DFT results

MoGa2 (Cmcm) was studied in r2SCAN+rVV10, where its volume equals 14.9 Å3/atom.
Within r2SCAN, CoHfSi (Pnma) is found to have a volume of 14.3 Å3/atom.